rev-vdW-DF2//r2SCAN+rVV10 gives a neutral Pb atom on Si's site in H-covered Si(001)-2×1, strained by −1.5% in its plane (2.29 nm² cell) (remark: r2SCAN+rVV10 missed its lab check) a layer-9-to-layer-6 segregation energy, negative values favour segregation of -0.02 eV. rev-vdW-DF2//r2SCAN+rVV10 predicts that a neutral Bi atom on Si's site in H-terminated Si(001)-(2×1) under +1.5% in-plane strain (slab model with a 2.44 nm² lateral cell) (remark: r2SCAN+rVV10 missed its lab check) has a layer-9-to-layer-6 segregation energy, negative values favour segregation of -0.01 eV and a segregation energy from the ninth atomic layer to the top atomic layer, with that site's H released to the gas as ½ H2, negative if favourable of -1.66 eV.